Calculated properties

According to r2SCAN, an O atom (bonded to 2 In, 1 Ga and 1 Zn; 2.76 Å from the defect) at interstitial H (charge +1; as a hydroxyl; nearest metals Zn at 2.3 Å, Ga at 2.4 Å, Zn at 2.4 Å, In at 2.6 Å and Zn at 2.7 Å) in a-InGaZnO₄ obtained at a quenching rate of 3 K ps⁻¹ (remark: not checked against measurements; a learned potential made the glass; without the cell's charged background, about 0.2 eV higher per unit of positive charge; with the core hole its sign may differ) has an initial-state O 1s binding-energy shift (relative to its element's mean in the defect-free film) of -0.15 eV and an initial-state O 1s binding-energy shift (relative to the same atom without the defect) of 0.01 eV.
At the r2SCAN level, an O atom (bonded to 3 Ga; 3.94 Å from the defect) at an O vacancy (charge +2; the missing O was bonded to 4 Ga; nearest metals Ga at 2.2 Å, Ga at 2.2 Å, Ga at 2.5 Å, Ga at 2.7 Å and Ga at 3.5 Å) in In-Ga-O in the amorphous phase (In:Ga at. ratio 1:5) (remark: not checked against measurements; a learned potential made the glass; without the cell's charged background, about 0.2 eV higher per unit of positive charge; with the core hole its sign may differ) shows an initial-state O 1s binding-energy shift (relative to its element's mean in the defect-free film) of -0.07 eV and an initial-state O 1s binding-energy shift (relative to the same atom without the defect) of 0.49 eV.